Computed values

| crystal | symmetry | theory | ΔH_f [eV/atom] | measured |
|---|---|---|---|---|
| ScMn3FePt5 | I41md | r2SCAN | -0.72 | - |
| FeB-type zirconium monogermanide | - | r2SCAN | -0.88 | - |
| LiRhB | P63/mmc | r2SCAN | -0.19 | - |
| LaCo2 | P6/mmm, #191 | PBE | -0.06 | - |
| GdO(OH) (gadolinium oxyhydroxide) | Pmn2_1, #31 | r2SCAN+rVV10 | -2.77 | - |
| Co8PdPt | P4/m, #83 | r2SCAN | 0.01 | - |
| Ti2CoB2 | P4/mbm, #127 | r2SCAN | -0.79 | - |
| Na2CoFe2O5 | P2_1, #4 | r2SCAN | -1.63 | - |
| Zn2SiS4 | I-42m, #121 | r2SCAN+rVV10 | -0.88 | - |
| MoSBr | F-43m, #216 | r2SCAN+rVV10 | -0.93 | - |
| DyPtAuIn | F-43m, #216 | PBE | -0.80 | - |
| Os2NbGa | Fm-3m, #225 | r2SCAN | -0.31 | - |
| LaPdSi | P6_3/mmc, #194 | r2SCAN | -0.97 | - |
| BaCo2O4 | I-4 | r2SCAN+U | -1.68 | - |
| Co2Ni2PdZn5 | P4/mmm, #123 | r2SCAN | -0.20 | - |
| CaBi2Te2S2 | R-3m, #166 | rev-vdW-DF2 | -0.84 | - |
| ordered OsGe0.25Si0.75 | R3, #146 | r2SCAN+rVV10 | -0.24 | - |
| HfZr2I6 | C2/m, #12 | r2SCAN+rVV10 | -0.98 | - |
| RbBi2F7 | P-3m1, #164 | r2SCAN+rVV10 | -2.70 | - |
| LuThO2N | P3m1 | HSE06 | -2.94 | - |
| LiBeBO3 | P2_1, #4 | r2SCAN | -2.65 | - |
| GdMnBr | P-3m1, #164 | PBE | -0.87 | - |
| Na2ZnTiO4 | C222_1, #20 | HSE06 | -2.27 | - |
| UMo13P9 | P-6m2 | r2SCAN | -0.60 | - |
| Pb3SnTe4 | P4/mmm, #123 | r2SCAN | -0.44 | - |
| LiNiFeO3 | Imm2, #44 | r2SCAN+U | -1.70 | - |
| Hf4V2O11 | C2/m, #12 | PBE | -3.03 | - |
| Ba2LaSbO6 | C2/m, #12 | r2SCAN | -2.86 | - |
| Rb2AgVS4 | Fddd, #70 | r2SCAN+rVV10 | -1.12 | - |
| ZrNi4B2 | P42/mnm | r2SCAN | -0.48 | - |
| Cs2CuAlBr6 | C2, #5 | PBE | -1.30 | - |
| LiCN | P63mc | r2SCAN | -0.22 | LiCN (Pnma): formation enthalpy -121 kJ/mol |